* hexagonal ZnBaSi [#194]: GGA-PBEsol intrinsic resistivity at 300 K 69 μΩ-cm
* monoclinic Ag3CuNi [#8]: HSE06 lowest optical-branch frequency at the BZ center (negative for an imaginary mode) 95.53 cm^-1
* orthorhombic TaCs3Se2Po2 [#42]: HSE06 formation energy -1.0 eV atom⁻¹
* trigonal TiMo3C2Ge2 [#156], in the Nb3TiC2Ge2 lattice: rev-vdW-DF2 (remark: doubtful) density of states N(E) averaged over approximately E_F ± 0.2 eV 0.458 states/eV per atom
* SnGeSeTe [R3m]: PET-OMat-S (machine-learned potential) bulk modulus K 29 GPa
* rhombohedral CaLi2Na2P2 [#166]: GGA-PBEsol m_e* 0.45 m₀
* tetragonal TiPbO3 [#99], uniaxial strain ∥ [110]: -0.75%: WC (remark: doubtful: it relaxed to a cell whose proportions differ from the given one's by over 8%) strain-induced change in total energy 0.556 meV atom⁻¹, longitudinal stress in uniaxial tension (+) or compression (−) -1.914 GPa
* orthorhombic ordered Hg0.25Zn0.75Se0.25Te0.75 [#25]: r²SCAN lowest optical-branch frequency at the BZ center (negative for an imaginary mode) 27.12 cm^-1